First-principles data

Formula	Symmetry	Case	Theory	Remark	ΔE_sub [eV]
potassium tin chloride K2SnCl6	P2_1/c	Cs atom occupying a K lattice site, 1 in 8	r²SCAN+D3(BJ)	doubtful: it includes the strain energy of another functional's geometry	-0.18
yttrium scandium nitride YSc4N5	R-3m	O atom occupying a N lattice site (site 1 of 3), 1 in 15	RPBE	doubtful: it includes the strain energy of another functional's geometry	-2.92
tungsten molybdenum oxide WMoO6	P4mm	Nb atom occupying a W lattice site, 1 in 4	r2SCAN	doubtful: the cell's symmetry or starting geometry may have kept it from a lower structure	-0.14
Ge6STe5	P1	Ga atom occupying a Ge lattice site (site 1 of 6), 1 in 12	PET-OMat-S (machine-learned potential)	doubtful	-0.21
Nb4FeSi	P4/mcc	Sn substituting for Si, 1 in 4	r²SCAN+rVV10	doubtful: it includes the strain energy of another functional's geometry	1.98
intermetallic LuAl3	P6_3/mmc	Pb atom occupying an Al lattice site, 1 in 18	rev-vdW-DF2	doubtful: it includes the strain energy of another functional's geometry	1.34
Al2As2GaP	P3m1	Si atom occupying an As lattice site (next to 4 Al), 1 in 8	PET-MAD-S 1.6+D3(BJ) (machine-learned potential)	-	2.18
tantalum niobium carbide TaNb2C3	P-3m1	W atom occupying a Nb lattice site, 1 in 8	PBE	doubtful: it includes the strain energy of another functional's geometry	1.60